Formula & Space group & Case & Method & Remark & Result \\
\hline
MgSb & Pbca & - & r2SCAN and r2SCAN+rVV10 & - & electronic dielectric constant 12.4; ionic permittivity 6.06; refractive index n 3.52; double refraction 0.394; sub-gap reflectivity R 0.311; electronic dipole polarizability 10.7 Å³ per formula unit \\
Cu2HgSnSe4 & Pmn21, #31 & - & r2SCAN+rVV10 & - & minimum copper–selenium bond distance d_min 2.39 Å; minimum tin–selenium bond distance d_min 2.57 Å; minimum mercury–selenium bond distance d_min 2.66 Å \\
VN & I41md & - & r2SCAN+SOC & The undoped crystal's own electrons and holes change the coefficient by 10 μV/K or more up to 10¹⁹ per cm³ at 300 K, up to 10²⁰ at 600 K and up to 10²⁰ at 900 K, and the second set's often at heavier doping and lower temperature too. Those values hang on the gap, and on giving electrons and holes the same relaxation time. r2SCAN usually makes a gap too narrow. HSE06 gives these bands a gap of 0.34 eV & equilibrium electron-hole pair density of the undoped crystal at 300 K 4.8e+18 per cm³; equilibrium electron-hole pair density of the undoped crystal at 600 K 3.8e+19 per cm³; equilibrium electron-hole pair density of the undoped crystal at 900 K 1.2e+20 per cm³ \\
Ga5P3Te2S & Pmm2 & - & DFT-HSE06 & - & electronic dielectric constant 8.61; refractive index n 2.93; double refraction 0.057; sub-gap reflectivity R 0.242; electronic dipole polarizability 44.5 Å³ per formula unit \\
Sr6ScGa(BO3)6 & R-3, #148 & - & DFT-HSE06 & - & electronic dielectric constant 3.00; refractive index n 1.73; double refraction 0.022; sub-gap reflectivity R 0.072; electronic dipole polarizability 36.4 Å³ per formula unit \\
ordered SnSe0.5S1.5 & Pm, #6 & - & HSE06+SOC & - & equilibrium electron-hole pair density of the undoped crystal at 900 K 4.1e+15 per cm³ \\
CaSnIrO6 & P-31c, #163 & calculated at 600 K & DFT-r2SCAN & - & 50% thermal conductivity accumulation frequency 67 1/cm; 90% thermal conductivity accumulation frequency 156 1/cm \\
FeV2Se4 & Cm, #8 & calculated at 300 K & DFT-r2SCAN & - & median phonon mean free path for heat conduction 22 nm; median group velocity of heat-carrying phonons 2.4 km s⁻¹; τ_median of heat-conducting phonons 8.3 ps \\
InSiP3 & Pnma, #62 & calculated at 300 K & DFT-r2SCAN & - & wavenumber below which modes carry 50% of the heat in a polycrystal with 100 nm grains 103 1/cm; wavenumber below which modes carry 90% of the heat in a polycrystal with 100 nm grains 240 1/cm \\
Li3AlSiO5 & Pna21, #33 & - & DFT-r2SCAN & - & constant-volume specific heat (Cv, 298 K) 1.04 J/(g K) \\
GaS & R-3m & holes & HSE06+SOC & - & thermopower at 900 K for a doping level of 1e+18 cm⁻³ 624 μV K⁻¹; thermopower at 900 K for a doping level of 1e+19 cm⁻³ 426 μV K⁻¹; thermopower at 900 K for a doping level of 1e+20 cm⁻³ 233 μV K⁻¹; thermopower at 900 K for a doping level of 1e+21 cm⁻³ 75 μV K⁻¹ \\
SbO(AsO4) & C2/c, #15 & calculated at 600 K & DFT-r2SCAN & - & force from third-order IFCs as % of that from second-order IFCs at classical thermal displacements 21; percentage contribution of four-phonon processes to the scattering of heat-carrying phonons 26; off-diagonal contribution to lattice thermal conductivity in percent 11 \\